[LDA] HfTiSn2C4 (space group P3m1, trigonal), (11-20)-plane biaxial strain: -1%: calculated band gap E_g = 1.04 eV